Calculated properties

At the r²SCAN level, GeMoO5 in Pmn21, #31 (+3% uniaxial strain along [010]) shows a calculated bandgap energy of 0.00 eV.

According to DFT-LDA, B3 CTi has a calculated bandgap energy of 0.34 eV.

At the WC level, Ge2MgO6Zn in R3, #146 (+2% biaxial strain in the (0001) plane) shows a calculated bandgap energy of 2.61 eV.

At the revPBE level, GaN2Sc in P4/mmm, #123 (-0.8% uniaxial strain along [110]) shows a calculated bandgap energy of 0.00 eV.

According to r²SCAN, AsBaCa2P in P4mm, #99 (+0.8% biaxial strain in the (100) plane) has a calculated bandgap energy of 2.02 eV.

According to HSE, HfO6Pb2Ti in P4/mmm, #123 has a calculated bandgap energy of 2.86 eV.

According to BLYP, CuFNSc in P3m1, #156 has a calculated bandgap energy of 1.09 eV.

At the SCAN level, CRe3 in Cmcm, #63 shows a calculated bandgap energy of 0.00 eV.